Calculated properties

gas-phase reaction Pt(CH2CHCH2)2 → Pt(CH2CHCH2) + CH2CHCH2 by a collision-limit estimate on r2SCAN-D4//PBE0-D3(BJ) with Lindemann falloff (remark: not checked against measurements) => lg(k<sub>upper</sub> / s⁻¹) at 300 °C, 100 Pa of N<sub>2</sub> -12.8
gas-phase reaction Ge(OEt)4 → Ge(OH)(OEt)3 + C2H4 by ωB97M(2)//PBE0-D3(BJ) (remark: not checked against measurements) => enthalpy of activation, ΔH‡, at T = 298 K for one step 255.0 kJ mol⁻¹
Ge(100)-(2×1), with one H on each dimer atom, etch step (*Ge)GeF3 + HF(g) + H2O(g) → *GeH + GeF4(g) + H2O(g) (HF breaking the last Ge-Ge back bond, with H2O as the proton's relay; once the site has reacted with 2 HF), 1.28 nm² cell by HSE06-D3(BJ)//r2SCAN+rVV10 with a ωB97M-V cluster correction (remark: not checked against measurements; may include the relief of strain in an etched pit) => E<sub>rxn</sub> (non-interacting products minus non-interacting reactants) 0.44 eV, reaction energy from separated reactants to adsorbed products 0.27 eV, energy required to desorb both gaseous products 0.18 eV
tetragonal Ti<sub>2</sub>N (dititanium nitride) (P4<sub>2</sub>/mnm, tetragonal), dissolved Li, chemical potentials bounded by the elemental phases or spontaneous vacancy formation, competing compounds not considered by PBEsol on r2SCAN geometries (remark: not checked against measurements; this route is in doubt) => activation energy for interstitial diffusion at equilibrium under Ti-rich conditions, referenced to the most stable site 1.34 eV, activation energy for interstitial diffusion at equilibrium under N-rich conditions, referenced to the most stable site 3.55 eV